Simulation summary

MgZnS<sub>2</sub> [P3m1], +1% axial strain in the [1-100] direction; HSE06+BSE; refractive index at 589 nm with excitons 2.399
RbMgAuS2 [Cmme]; HSE06+BSE; refractive index at 589 nm with excitons 2.409
CaGeO<sub>3</sub> [Pm-3m], using the CaSiO<sub>3</sub> cell parameters; HSE06+BSE; refractive index at 589 nm with excitons 1.913
GaSiO<sub>3</sub> [P-31m]; HSE06+BSE; refractive index at 589 nm with excitons 1.845
B4 MgS, initialized in the wurtzite phase; HSE06+BSE; refractive index at 589 nm with excitons 2.266 [expt.: MgS (halite structure, Fm-3m): refractive index 2.27 (at 589 nm)]
4H-SiC; HSE06+BSE; refractive index at 589 nm with excitons 2.648 [expt.: refractive index 2.64 (4H, at 600 nm)]
cubic Cs<sub>2</sub>AgSbCl<sub>6</sub>; HSE06+BSE; refractive index at 589 nm with excitons 2.431
Sc<sub>2</sub>InN<sub>3</sub> [P-3m1], P = 8 GPa; G0W0+BSE; refractive index at 589 nm with excitons 3.102